Simulation summary

| Formula | Space group | Case | Functional | Remark | E_f [eV] |
|---|---|---|---|---|---|
| PdTaNbS₆ | Cm | neutral interstitial H atom (Hᵢ), 27-atom host supercell, chemical potentials taken from the elemental phases | MACE-MPA-0 (machine-learned potential) | doubtful: it includes the strain energy of another functional's geometry | -0.25 |